First-principles data

intermetallic Co₃Al₂ (P4/mmm) by optPBE-vdW => largest local magnetic moment (spin contribution) 1.795 Bohr magnetons
Ag2Sn (Cmcm), on the lattice of Ag2Al by r2SCAN => D(E) averaged from about 0.2 eV below to about 0.2 eV above EF 0.205 states/eV per atom, shear modulus (VRH average) 43.06 GPa, E_Hill 120.4 GPa, VRH Poisson's ratio 0.398, speed of sound (longitudinal, polycrystalline) 4.746 km/s, vt (polycrystal) 1.955 km/s